Simulation summary

* GaInZnO4 (#160), Y_Zn defect, orientationally averaged, ordered configuration, 1×10²⁰ cm⁻³ defects in the +1 charge state, without scattering by free carriers: r2SCAN + T-matrix and Boltzmann transport (remark: this method missed its lab check on dopants that give free carriers; the defect's scattering is probably a little low; the real, disordered material conducts heat much less well) phonon heat conductivity at a temperature of 200 K 32.5 W m-1 K-1, phonon heat conductivity at a temperature of 400 K 14.8 W m-1 K-1, phonon heat conductivity at a temperature of 600 K 9.75 W m-1 K-1
* zinc-blende InP (#216), La_In defect, charge state 0, 1×10²⁰ defects per cm³: HSE06 (partly with r2SCAN force constants) + T-matrix and Boltzmann transport (remark: the same calculation in r2SCAN missed its lab check; from a small supercell, whose images affect the defect strongly) phonon heat conductivity at a temperature of 200 K 32.2 W m-1 K-1, phonon heat conductivity at a temperature of 400 K 18.5 W m-1 K-1, phonon heat conductivity at a temperature of 600 K 12.9 W m-1 K-1
* diamond (C), Cl_C defect, q = +2, 1 unpaired spin, defect density 1e20 cm⁻³, without phonon-carrier scattering: PBEsol (partly with r2SCAN force constants) + T-matrix and Boltzmann transport (remark: the same calculation in r2SCAN missed its lab check on dopants that give free carriers; leaves out scattering by the defect's spin or reorientation; from a small supercell, whose images affect the defect strongly; the force constants are rough) phonon heat conductivity at a temperature of 200 K 657 W m-1 K-1, phonon heat conductivity at a temperature of 400 K 394 W m-1 K-1, phonon heat conductivity at a temperature of 600 K 358 W m-1 K-1
* wurtzite ZnO (#186), Sb_Zn defect, defects of charge +1 at 1×10²⁰ cm⁻³, no scattering by free electrons or holes, mean over crystal directions: HSE06 (partly with r2SCAN force constants) + T-matrix and Boltzmann transport (remark: the same calculation in r2SCAN missed its lab check on dopants that give free carriers; the defect's scattering is probably a little low) phonon heat conductivity at a temperature of 200 K 30.0 W m-1 K-1, phonon heat conductivity at a temperature of 400 K 18.4 W m-1 K-1, phonon heat conductivity at a temperature of 600 K 13.1 W m-1 K-1
* zinc-blende GaP (F-43m), F on P's site, charge +2, F relaxed off the site, no free-carrier scattering, 1e20 defects/cm³: PBEsol (partly with r2SCAN force constants) + T-matrix and Boltzmann transport (remark: the same calculation in r2SCAN missed its lab check on dopants that give free carriers; the defect's scattering is probably a little low) phonon heat conductivity at a temperature of 200 K 35.7 W m-1 K-1, phonon heat conductivity at a temperature of 400 K 21.0 W m-1 K-1, phonon heat conductivity at a temperature of 600 K 15.4 W m-1 K-1
* 4H-SiC (P63mc), Mo on Si's site, 4H polytype, quasi-cubic (k) Si site, neutral, 2 unpaired electrons, 1e20 defects/cm³, averaged over directions: PBEsol (partly with r2SCAN force constants) + T-matrix and Boltzmann transport (remark: the same calculation in r2SCAN missed its lab check; leaves out scattering by the defect's spin or reorientation; from a small supercell, whose images affect the defect strongly) phonon heat conductivity at a temperature of 200 K 237 W m-1 K-1, phonon heat conductivity at a temperature of 400 K 120 W m-1 K-1, phonon heat conductivity at a temperature of 600 K 83.8 W m-1 K-1
* cubic BAs, B vacancy, net charge -3 per defect, number density 1 x 10^20/cm^3, scattering by free charge carriers excluded: HSE06 (partly with r2SCAN force constants) + T-matrix and Boltzmann transport (remark: the same calculation in r2SCAN missed its lab check on dopants that give free carriers; from a small supercell, whose images affect the defect strongly; a lower structure may have been missed; this charge state may not be the stable one) phonon heat conductivity at a temperature of 200 K 167 W m-1 K-1, phonon heat conductivity at a temperature of 400 K 98.1 W m-1 K-1, phonon heat conductivity at a temperature of 600 K 77.4 W m-1 K-1
* α-Al2O3 (R-3c), Be on Al's site, charge +3, Be relaxed off the site, no free-carrier scattering, 1e20 defects/cm³, averaged over directions: r2SCAN + T-matrix and Boltzmann transport (remark: this method missed its lab check on dopants that give free carriers; the defect's scattering is probably a little low) phonon heat conductivity at a temperature of 200 K 47.7 W m-1 K-1, phonon heat conductivity at a temperature of 400 K 21.7 W m-1 K-1, phonon heat conductivity at a temperature of 600 K 14.8 W m-1 K-1
* wurtzite BeO (#186), Li_Be defect, defects of charge -1 at 1×10²⁰ cm⁻³, no scattering by free electrons or holes, mean over crystal directions: HSE06 (partly with r2SCAN force constants) + T-matrix and Boltzmann transport (remark: the same calculation in r2SCAN missed its lab check on dopants that give free carriers; the defect's scattering is probably a little low) phonon heat conductivity at a temperature of 200 K 408 W m-1 K-1, phonon heat conductivity at a temperature of 400 K 186 W m-1 K-1, phonon heat conductivity at a temperature of 600 K 123 W m-1 K-1
* zinc-blende Ge0.5Si0.5 (#216), F_i defect, ordered cell, defect charge -1, defect density 1e20 cm⁻³, scattering by free carriers not included: PBEsol (partly with r2SCAN force constants) + T-matrix and Boltzmann transport (remark: the same calculation in r2SCAN missed its lab check on dopants that give free carriers; the real, disordered material conducts heat much less well) phonon heat conductivity at a temperature of 200 K 108 W m-1 K-1, phonon heat conductivity at a temperature of 400 K 56.3 W m-1 K-1, phonon heat conductivity at a temperature of 600 K 38.3 W m-1 K-1
* monoclinic HfO2 (P21/c), Be on Hf's site, charge -2, Be relaxed off the site, like an interstitial beside a vacancy, no free-carrier scattering, 1e20 defects/cm³, averaged over directions: PBEsol (partly with r2SCAN force constants) + T-matrix and Boltzmann transport (remark: the same calculation in r2SCAN missed its lab check on dopants that give free carriers; the defect's scattering is probably a little low; the host's anharmonic force constants fit less well than usual) phonon heat conductivity at a temperature of 200 K 13.9 W m-1 K-1, phonon heat conductivity at a temperature of 400 K 7.70 W m-1 K-1, phonon heat conductivity at a temperature of 600 K 5.52 W m-1 K-1
* β-Ga2O3 (C2/m), vacancy on Ga's site, tetrahedral Ga site, charge -3, no free-carrier scattering, 1e20 defects/cm³, averaged over directions: PBEsol (partly with r2SCAN force constants) + T-matrix and Boltzmann transport (remark: the same calculation in r2SCAN missed its lab check on dopants that give free carriers; the defect's scattering is probably a little low; the change in the bonds probably reaches beyond the atoms calculated; a lower structure may have been missed; this charge state may not be the stable one) phonon heat conductivity at a temperature of 200 K 17.7 W m-1 K-1, phonon heat conductivity at a temperature of 400 K 9.58 W m-1 K-1, phonon heat conductivity at a temperature of 600 K 6.70 W m-1 K-1